Computed values

r²SCAN+U run on monoclinic KAcCuO₃ (C2/m) finished: V/N = 16.3 Å³/atom